BiCd8Ge4P15Sn4 in P1, no. 1 | r2SCANh | net moment 0.00 μB per atom
CaSn3 in Pm-3m | DFT (r2SCAN) | net moment 0.00 μB per atom
Y-Cu-Ga compound YCu2Ga2 in I4/mmm, no. 139 | DFT (r2SCAN) | net moment 0.00 μB per atom
Li-Pt-In compound Li4PtIn in P6/mmm, no. 191 | DFT (r2SCAN) | net moment 0.00 μB per atom
potassium copper oxide KCu3O4 in Cmmm, no. 65 | DFT (r2SCAN) | net moment 0.00 μB per atom
AsBi2Te in R-3m, no. 166 | r2SCAN+rVV10 | net moment 0.00 μB per atom
scandium zinc nitride Sc3ZnN in Pm-3m, no. 221 | DFT (r2SCAN) | net moment 0.00 μB per atom
sodium iridium silicide NaIr2Si2 in I4/mmm, no. 139 | DFT (r2SCAN) | net moment 0.00 μB per atom
B2Ga2O7Sr in R-3c, no. 167 | DFT (r2SCAN) | net moment 0.00 μB per atom
Sc6GeS5 in C2/m | DFT (r2SCAN) | net moment 0.00 μB per atom
hafnium tin oxide Hf3SnO8 in P2, no. 3 | r2SCAN+rVV10 | net moment 0.00 μB per atom
hexagonal WSi2 in P6222 | r2SCAN+rVV10 | net moment 0.00 μB per atom
B4BaS7 in Pmn21, no. 31 | r2SCAN+rVV10 | net moment 0.00 μB per atom
ErZn12 in I4/mmm | DFT (r2SCAN) (remark: 4f moments left out) | net moment 0.00 μB per atom
erbium iron oxide ErFeO3 in Pnma, no. 62 | DFT (r2SCAN) (remark: 4f moments left out) | net moment 0.00 μB per atom
MgNi3Si2 in P63/mmc | DFT (r2SCAN) | net moment 0.00 μB per atom
titanium tin oxide Ti3SnO8 in P2, no. 3 | r2SCANh | net moment 0.00 μB per atom
GeO56Y16Zr15 in R-3m, no. 166 | DFT (r2SCAN) | net moment 0.00 μB per atom
silver magnesium vanadium fluoride Ag24Mg7VF48 in P-1, no. 2 | DFT (r2SCAN) (remark: the magnetic order is undecided) | net moment 0.06 μB per atom
Cu2SSe3SnZn in P1, no. 1 | DFT (r2SCAN) | net moment 0.00 μB per atom
praseodymium platinum oxide Pr2PtO4 in I4/mmm, no. 139 | DFT (r2SCAN) (remark: 4f moments left out) | net moment 0.00 μB per atom
hafnium zirconium oxide Hf2Zr2O in P4/mmm, no. 123 | DFT (LDA) | net moment 0.00 μB per atom
In2SnTe4 in I-4 | r2SCAN+rVV10 | net moment 0.00 μB per atom
TiV2O4 in Cmmm | r2SCAN+U | net moment 0.00 μB per atom
tetragonal CaO3Ti | hybrid DFT (HSE06) | net moment 0.00 μB per atom
Cu4Hg8Ga3IrS16 in I-4 | DFT (r2SCAN) | net moment 0.00 μB per atom
thallium nickel sulfide TlNiS in P4/nmm, no. 129 | r2SCAN+rVV10 (remark: the magnetic order is undecided) | net moment 0.13 μB per atom
CdRe2O8 in P-3m1 | DFT (r2SCAN) | net moment 0.00 μB per atom
cobalt rhodium zirconium sulfide Co8Rh15ZrS32 in Cm, no. 8 | DFT (r2SCAN) (remark: the magnetic order is undecided) | net moment 0.09 μB per atom
strontium erbium gold selenide SrErAuSe3 in Cmcm, no. 63 | r2SCAN+rVV10 (remark: 4f moments left out) | net moment 0.00 μB per atom
gadolinium manganese copper phosphide Gd2Mn3Cu9P7 in P-6, no. 174 | DFT (r2SCAN) (remark: the magnetic order is undecided) | net moment 0.44 μB per atom
CN6O in Pnma, no. 62 | r2SCAN+rVV10 | net moment 0.00 μB per atom